r²SCAN run on hexagonal Ca3C3Te (#187) finished: atomic volume = 20 Å^3/atom
r²SCAN+rVV10 run on monoclinic UNaCl6 (#12) finished: atomic volume = 28 Å^3/atom